Calculated properties

At the r2SCAN+rVV10 with HSE06 band edges level, P63mc CdSe(10-10) on P21/c ZnAs2(100) shows a valence band offset (CdSe relative to ZnAs2) of -1.25 eV and a conduction band offset (CdSe relative to ZnAs2) of -0.673 eV.

According to HSE06 + SOC, InAs/In0.4375Al0.5625As0.75Sb0.25 on AlSb(001) has a conduction band offset (In0.4375Al0.5625As0.75Sb0.25 relative to InAs) of 0.729 eV, a valence band offset (InAs relative to In0.4375Al0.5625As0.75Sb0.25) of -0.0396 eV, a theoretical band gap of InAs of 0.175 eV and a theoretical band gap of In0.4375Al0.5625As0.75Sb0.25 of 0.865 eV.

According to r²SCAN, orthorhombic C3Ga3Hf4Lu2 (Cmcm, No. 63) has a shear modulus of 89 GPa and a Young's modulus of 216 GPa.

According to r2SCAN+rVV10, cubic TaN(100) on rhombohedral Al2O3(01-12) (remark: this method failed a lab check: work of separation) has a work of separation W_sep of 1.41 J/m2.